Computed values

According to HSE, the point defect Mn$_\text{Mg}$ in B1 MgO (charge 0, spin 5/2, about Oh symmetry, nucleus: Mg with 6 O at 2.06 to 2.11 Å, 4.22 Å from the atom with the most spin, mean of 6 alike) (remark: the isotropic part lacks core polarization) has a smallest-magnitude principal value of the ²⁵Mg hyperfine tensor of -0.32 MHz, a principal value of A(²⁵Mg) with the second-largest magnitude of -0.32 MHz and a largest-magnitude ²⁵Mg A-tensor eigenvalue of -0.58 MHz.